slab model of the orthorhombic Pca21 ZrO2 (111) surface (free-standing, 5 cation layers), polar axis [001], positive face: F⁻ added, negative face: O → F, 2 each per 46 Å²; r²SCAN+rVV10 (remark: not checked against measurements; the k-mesh can miss a band edge); electron affinity (from the bulk band edge, polarization's positive face): 2.24 eV; electron affinity (from the bulk band edge, polarization's negative face): 2.23 eV
slab model of the tetragonal HfO2 (001) surface (P42/nmc, free-standing, 6 cation layers), indexed using lattice parameters 3.6, 3.6 and 5.2 Å, applied biaxial strain of +1.5%, nothing adsorbed; HSE06 on r²SCAN+rVV10 geometries (remark: not checked against measurements; it may have no barrier to the lower form; only metastable; the k-mesh can miss a band edge); electron affinity (from the bulk band edge, mean of both faces): 2.69 eV